Simulation summary

formula	space group	case	functional	remark	formation energy [eV/atom]
HfZr2NbS8	C2/m, No. 12	-	LDA	-	-1.64
Fe2Ga2S5	P-3m1, No. 164	-	r2SCAN+rVV10	not the ground state	-0.70
Zr3RhCo2Ga3	P-62m	-	HSE06	doubtful: it includes the strain energy of another functional's geometry	-0.61
Ag2HgSiOSe3	Cm	-	r²SCAN	-	-0.54
Sb2OSSe	C2/m, No. 12	two-dimensional structure, 1L	MACE-MPA-0+D3(BJ) (machine-learned potential)	-	-0.61
Hf2ZrSe4Te2	Cm	sheet, 1 layer	PET-OMAD-S (machine-learned potential)	doubtful: it includes the strain energy of another functional's geometry	-1.14
MgCrO3	R-3	-	GGA-PBEsol	-	-2.26
NbNiAs	Pnma, No. 62	-	TM	doubtful: it includes the strain energy of another functional's geometry	-0.67
Hf2ZrC2N	P-3m1	-	r²SCAN	-	-1.43
ScSb5Se6Te3	Cm	-	r2SCAN+rVV10	doubtful: it includes the strain energy of another functional's geometry	-0.50
KGdS2	R-3m, No. 166	-	HSE06	doubtful: it includes the strain energy of another functional's geometry	-2.02
LaPtGa2	Cmcm, No. 63	-	GGA-PBEsol	-	-0.92
Na2Li2PtO4	Cm, No. 8	-	MACE-MPA-0 (machine-learned potential)	-	-1.40
Mg2AgAlSe4	I-42m	-	MACE-MPA-0 (machine-learned potential)	-	-0.95
Ca2CdAsSb	Cmc2_1, No. 36	-	SCAN+rVV10	-	-0.97
scandium monoselenide (ScSe)	P-6m2, No. 187	-	PET-MAD-S 1.6 (machine-learned potential)	-	-1.82
WReS4	-	two-dimensional structure	LDA	doubtful: it includes the strain energy of another functional's geometry	-0.68
SrAuBi	P-6m2	-	GGA-PBEsol	-	-0.69
Mn2Ni12AlCd	I4/mmm, No. 139	-	MACE-MPA-0 (machine-learned potential)	-	-0.13
Ni2AuSn4	R-3m	-	r2SCAN+rVV10	-	-0.21
AgInSe2O8	C2/m, No. 12	-	GAM	-	-0.70
Mg2SnZnO4	Pm, No. 6	-	LDA	doubtful: it includes the strain energy of another functional's geometry	-2.14
SnPbGeBr6	P312	-	r2SCAN+rVV10	-	-0.98
Zr2Pt2GaBi	I-42d, No. 122	-	PET-OMAD-S (machine-learned potential)	-	-0.87
YZn2Ga2	I4/mmm	-	MS-B86bl	doubtful: it includes the strain energy of another functional's geometry	-0.47
AlGeTe3	P-31m, No. 162	two-dimensional structure, 1L	PET-OMAD-S (machine-learned potential)	doubtful: it includes the strain energy of another functional's geometry	-0.22
Sn2Se3Te	Pm, No. 6	-	optB88-vdW	doubtful: it includes the strain energy of another functional's geometry	-0.24
NaPbIrH6	F-43m, No. 216	-	r²SCAN	-	-0.22
Hf2Sn3S9Se	Cm	sheet, 1 layer	rev-vdW-DF2	-	-0.87
NbVInC	P-3m1	-	r²SCAN	-	-0.49
V2CrRh5	Amm2, No. 38	-	SevenNet-l3i5 (machine-learned potential)	not the ground state	-0.31
BaAuGa2	Cmcm	-	WC	doubtful: it includes the strain energy of another functional's geometry	-0.57